r2SCAN+rVV10 gives Bi8SnSe [#160] a daylight transmittance at a film thickness of 10 nm of 10 %, a plasmonic FOM (−Re ε/Im ε) at 633 nm of 0.20, a reflectivity at 633 nm of 70 %, a polarization-dependent reflectance difference (633 nm) of 8 points, a mean interband contribution to Im ε between 800 and 2500 nm of 52.9 and an average C_abs/V of a small sphere in water (λ = 700–1350 nm) of 2.2 μm² per μm³. DFT-r2SCAN predicts that ReAlGe [I4mm] has a formation energy of -0.26 eV/atom. DFT-r2SCAN gives K2GeTe4 [#62] a magnetic moment per atom of 0.00 μ_B/atom. DFT-r2SCAN gives Cr2GdSbO6 [#7] (gap: HSE06, wavelength: 589, thickness: 500) a calculated Kane energy EP of the lowest direct interband transition of 0.02 eV. DFT-r2SCAN gives LuYGaSbO7 [C2/c] a modulus of rigidity of 97 GPa and a Young modulus of 246 GPa. r2SCAN with the gap of HSE06, with independent particles gives Zn5Be3Te8 [P-4] an imaginary refractive index k of the film at 633 nm of 0.00 and a film n at 633 nm of 2.85. DFT-r2SCAN predicts that Pd6BH3 [#157] has a density ρ of 9.90 g/cc, an E_hull (compound itself excluded from the hull) of 28 meV/atom, an atomization energy per atom of 3.92 eV/atom and a total density of states (TDOS) at EF of 0.25 per eV per atom. Boltzmann equation in r2SCAN gives CuAu-ordered AlGaN2 [#115] (temperature: 300, grain: 20) an isotropic average of the lattice thermal conductivity tensor at room temperature (Boltzmann transport, r2SCAN meta-GGA) of 145.20 W/mK, a lattice thermal conductivity along the least conductive direction at room temperature (BTE, r2SCAN) of 118.61 W/mK, a ratio of maximum to minimum directional lattice thermal conductivity at room temperature from the Boltzmann transport equation with the r2SCAN functional of 1.34, a ⟨Γ/ω⟩ (phonon BTE, r2SCAN, 300 K) of 0.33 %, a Wigner coherence term as a fraction of the total lattice thermal conductivity at room temperature (r2SCAN, Boltzmann transport) of 0.04 % and an average lattice thermal conductivity at room temperature for a grain size of 20 nm (r2SCAN) of 18.2 W/mK. DFT-r2SCAN predicts that an AgLaCaSe3(012) slab [#62] has a specific surface energy of 0.65 J/m^2. DFT-HSE06 gives Be2GeSiN4 [#82] a magnetic moment per atom of 0.00 μ_B/atom. DFT-HSE06 gives BeCd3S4 [#121] a volume per atom of 22.1 Å³/atom. DFT-r2SCAN gives a BiCu3La3Sb3(13-41) slab [#161] a specific surface energy of 0.99 J/m^2. r2SCAN+rVV10 predicts that CuLiAsP3 [#4] has a density ρ of 3.79 g/cc, an E_hull (compound itself excluded from the hull) of 26 meV/atom and an atomization energy per atom of 3.51 eV/atom. DFT-HSE06 gives bunsenite (NiO) (temperature: 300) a proportion of heat-carrying phonon scattering due to 4-phonon interactions at room temperature (Peierls-Boltzmann equation, HSE06 hybrid functional) of 9.0 % and a phonon MFP at 50% of cumulative κL at room temperature from the HSE06 Boltzmann transport equation of 166.2 nm. r2SCAN+rVV10 gives Ag3AsSe4 [#31] a density ρ of 6.02 g/cc, an E_hull (compound itself excluded from the hull) of 39 meV/atom and an atomization energy per atom of 3.00 eV/atom. DFT-HSE06 gives wurtzite-derived orthorhombic SnZnN2 [#33] a calculated smallest valence-to-conduction band separation at the same k-point of 1.36 eV.